Task: estimate the PET-OMAD-S (machine-learned potential) result for LiHfRhSn intermetallic [F$\bar{4}$3m, no. 216].
Answer: polycrystalline P-wave velocity 4.510 km/s, v$_{t}$ (polycrystal) 2.414 km/s and elastic Debye temperature θ$_{D}$ 317.2 K